First-principles data

Crystal & Symmetry & Case & Theory & E$_{vac}$ − E$_{F}$ [eV] \\
\hline
Sn$_{2}$Au(001) & Pbca & thickness t = 5.9 Å & PBEsol & 4.16 \\